Simulation summary

HfO2 (space group Pca21), interstitial H, charge 0, spin 1/2, about C1 symmetry, nucleus: Hf with 7 O at 2.04 to 2.32 Å and 1 H at 2.30 Å, 2.3 Å from the atom with the most spin by r2SCAN on HSE06 geometries (remark: hardly checked against measurements for such a metal; this charge is never the stable one; the electron may be partly the host's own; the orbital term is left out, and may be large; the isotropic part lacks core polarization) -> isotropic ¹⁷⁷Hf hyperfine coupling a -15.4 MHz, axial ¹⁷⁷Hf hyperfine coupling b (A∥ = a + 2b) 2.04 MHz